First-principles data

Within PBEsol on HSE06 geometries, the model's 7 C atoms bonded to three Si and one Al in the 4H-SiC in a stack of Al₂O₃ on a 4H-SiC(0001) substrate (remark: atoms' shifts narrowly missed their lab check; one small model of the interface) is found to have a mean initial-state C 1s binding-energy shift (relative to the mean line inside the 4H-SiC) of -0.04 eV, a lowest initial-state C 1s binding-energy shift (relative to the mean line inside the 4H-SiC) of -0.25 eV and a highest initial-state C 1s binding-energy shift (relative to the mean line inside the 4H-SiC) of 0.11 eV.